First-principles data

At the HSE06+D3 level, Sn₂GeS₆ (space group P3̄1m, no. 162) shows a computed VBM–CBM gap of 2.03 eV.
According to DFT-r2SCAN, a (101̄1) slab of W₂OsN (space group P6̄m2, no. 187) has a surface energy of 3.00 J/m².
At the DFT-PBEsol level, Ca₃V₂O₈ (space group P2₁/c, no. 14) shows a volume per atom of 17.2 Å3/atom.
According to Boltzmann equation in PET-MAD, on a structure that the potential relaxed and DFT didn't, Ag₂BaSiTe₄ (space group I222, no. 23) (temperature: 300) has a mode-averaged relative phonon linewidth ⟨Γ/ω⟩ (MLFF + BTE, 300 K) of 18.22 %.
At the r²SCAN+U level, BiCu2O4 (space group P2/m) shows a net magnetic moment μ of 0.00 μB/atom.
According to DFT-r2SCAN, Ca₃Ta₄O₁₂F₂ (space group R3̄m, no. 166) has a volume per atom of 13.5 Å3/atom.
Experiment gives Sb (amorphous, IV explosive) a formation enthalpy of 2.54 kcal/mol (298 K). According to r²SCAN+rVV10, rhombohedral Sb (space group R3̄m, no. 166) has a ΔEf of 0.00 eV per atom.
According to r²SCAN+rVV10, Na₂CuSb (space group Cmcm, no. 63) (temperature: 300) has a highest principal lattice thermal conductivity (LTC) at 300 K from an r2SCAN phonon BTE calculation of 1.84 W/(m·K), a Tr(κL)/3 of the isotopically pure material at 300 K (BTE, r2SCAN functional) of 1.53 W/(m·K), a 4-phonon to total scattering rate ratio for heat-carrying modes (phonon BTE, r2SCAN, 300 K) of 14.4 %, a Λ50 at 300 K (phonon BTE, r2SCAN) of 19.3 nm, a lattice contribution to the thermal conductivity along a at 300 K (Boltzmann transport, r2SCAN functional) of 1.39 W/(m·K) and a lattice thermal cond. κ_latt ∥ b (T = 300 K, r2SCAN, Boltzmann eq.) of 1.35 W/(m·K).